{"compound": "C10H10Cl2HgN6O2", "space_group": "P-1", "system": "at 3 GPa", "method": "r2SCAN+D3(BJ)", "longest distance from H to its first shell of neighbours [Å]": 1.082, "change in volume [%]": -12.17}
{"compound": "TeSe2", "space_group": "R-3m", "method": "rev-vdW-DF2", "volume [Å³/atom]": 27.4}